Within DFT (r2SCAN), InAlPSb [R3m] (-1.2% biaxial strain in the (0001) plane) is found to have a mean atomic volume of 26.8 Å3/atom.
PbHgTe2 [Pmn21, orthorhombic] (at 1 GPa) was studied in vdW-DF2, where its mean atomic volume equals 35.1 Å3/atom.
Within DFT-LDA, Ag2AsS3 [Imm2, orthorhombic] is found to have a mean atomic volume of 21.0 Å3/atom.
H3F2 [P1, triclinic] (at 3 GPa) was studied in DFT-LDA, where its mean atomic volume equals 7.4 Å3/atom.
ordered ZnS0.25Te0.75 [P3m1, trigonal] was studied in Hartree-Fock, where its mean atomic volume equals 29.4 Å3/atom.
Within DFT (PBEsol), HgZn3Se2Te2 [P3m1, trigonal] is found to have a mean atomic volume of 26.6 Å3/atom.
RbNbS3 [Amm2, orthorhombic] was studied in DFT (PBEsol), where its mean atomic volume equals 23.5 Å3/atom.
Within PET-OMat-S (machine-learned potential), VCuNi [P-6m2, hexagonal] is found to have a mean atomic volume of 12.0 Å3/atom.
Within DFT-LDA, Cs3RhF6 [R-3, rhombohedral] is found to have a mean atomic volume of 19.5 Å3/atom.
Within SevenNet-l3i5 (machine-learned potential), LaYRu2Co2B4 [C222, orthorhombic] is found to have a mean atomic volume of 13.8 Å3/atom.
Bi2OSe2 [C2/m, monoclinic] was studied in HSE06+D3(BJ), where its mean atomic volume equals 23.6 Å3/atom.
B2PAs [I-42d, tetragonal] was studied in SCAN, where its mean atomic volume equals 12.6 Å3/atom.